r2SCAN gives the (110) surface of cubic CaScPd₂ (Fm3̄m) a surface energy of 0.87 J/m2.

r2SCAN gives the (110) surface of orthorhombic Rb₁₆CuHg₇F₃₂ (Pmmm) (remark: may be polar) a surface energy of 0.43 J/m2.

r2SCAN gives the (100) surface of tetragonal Ba₈Sr₈Ti₁₅SnO₄₈ (I4mm) (remark: may be polar) a surface energy of 1.60 J/m2.

r²SCAN+rVV10 predicts that the (511) surface of pyrite-type CdSe₂ (Pa3̄) has a surface energy of 0.53 J/m2.

r²SCAN+rVV10 gives the (101) surface of orthorhombic KRhCd₃ (Imma) (remark: perhaps lowered by a distortion) a surface energy of 0.72 J/m2.

r2SCAN gives the (100) surface of cubic Co₂RuSn (Fm3̄m) a surface energy of 1.42 J/m2.

r2SCAN gives the (102) surface of monoclinic AuGaTe (P2₁/c) a surface energy of 0.31 J/m2.

r2SCAN predicts that the (100) surface of orthorhombic Nb₃Mo₂Ru (Cmmm) has a surface energy of 2.76 J/m2.

r²SCAN+rVV10 predicts that the (100) surface of monoclinic CuCrAs₂Se₆ (C2) (remark: perhaps lowered by a distortion) has a surface energy of 0.37 J/m2.

r2SCAN predicts that the (110) surface of orthorhombic LiSr₂Ga₇ (C222) has a surface energy of 0.79 J/m2.

RPBE predicts that the (001) surface of orthorhombic Y₂Ni₅Cu₅ (Pmmm) (no spin) has a surface energy of 1.38 J/m2.

r²SCAN+rVV10 gives the (130) surface of Bi2SeS5 (Cmcm) (remark: perhaps lowered by a distortion) a surface energy of 0.20 J/m2.

r²SCAN+rVV10 gives the (210) surface of tetragonal Ti₆ON₂ (P4₂/mnm) a surface energy of 2.50 J/m2.

r2SCAN gives the (001) surface of Sc3Ni2Si3 (Cmcm) (no spin) a surface energy of 1.60 J/m2.

r2SCAN gives the (211) surface of cubic MgCu₅ (F4̄3m) a surface energy of 1.46 J/m2.

r²SCAN+rVV10 gives the (011) surface of orthorhombic Hg₃InI₄ (Cmcm) a surface energy of 0.25 J/m2.

r2SCAN predicts that the (110) surface of tetragonal Be₈Cd₇PbSn₁₆P₃₂ (P4̄) has a surface energy of 0.72 J/m2.

r²SCAN+rVV10 gives the (100) surface of orthorhombic K₂GeAs₂ (Ibam) a surface energy of 0.37 J/m2.

r²SCAN+rVV10 gives the (001) surface of chalcopyrite CdGeP2 (I-42d) a surface energy of 0.97 J/m2.

r2SCAN gives the (116) surface of tetragonal Be₂PbGeP₄ (I4̄) (remark: may be polar) a surface energy of 0.87 J/m2.

r2SCAN gives the (310) surface of tetragonal MgNiIn₄ (I4/mcm) (no spin) a surface energy of 0.65 J/m2.

r2SCAN gives the (010) surface of Co6Ge2Si (Amm2) a surface energy of 1.60 J/m2.

r2SCAN predicts that the (110) surface of tetragonal Ba₉In₄ (I4/m) has a surface energy of 0.45 J/m2.

r2SCAN predicts that the (111) surface of monoclinic Zr₃Mo₈SiO₃₂ (C2) has a surface energy of 0.49 J/m2.

r2SCAN predicts that the (111̄) surface of monoclinic Li₂In₂SiS₆ (Cc) (remark: may be polar) has a surface energy of 0.45 J/m2.

r2SCAN gives the (100) surface of cubic La₄Si₃ (I4̄3d) a surface energy of 0.96 J/m2.

r2SCAN predicts that the (010) surface of Sr3Ga2O6 (P21) has a surface energy of 0.91 J/m2.

r²SCAN+rVV10 gives the (101̄7) surface of rhombohedral NaRhSe₂ (R3̄m) a surface energy of 0.73 J/m2.

r²SCAN+rVV10 gives the (001) surface of orthorhombic C₂ONSF (Pca2₁) a surface energy of 0.10 J/m2.

r²SCAN+rVV10 gives the (-121) surface of CuGa11Se30 (P1) (remark: may be polar) a surface energy of 0.26 J/m2.

r2SCAN gives the (211) surface of Ta4Ir (I4/m) a surface energy of 2.92 J/m2.

r2SCAN predicts that the (101̄2) surface of hexagonal WCo₃ (P6̄m2) has a surface energy of 2.23 J/m2.